With DFT-LDA, we obtain for SSe2Sn3TaTe5 (space group Pm) (remark: doubtful: it includes the strain energy of another functional's geometry) an excess enthalpy over a mechanical mixture of Pm TaSn3S6Se2 and Pm TaSn3Te6Se2 of -12.70 meV per atom.